Crystal & Symmetry & Case & Method & Theoretical minimum direct band gap [eV] \\
\hline
HfZrO4 & Pc & +1% biaxial strain in the (001) plane & HSE06@PBE & 6.189 \\
SnMgO$_{2}$ & P4mm & at a pressure of 4 GPa & r²SCAN+D3(BJ) & 2.073 \\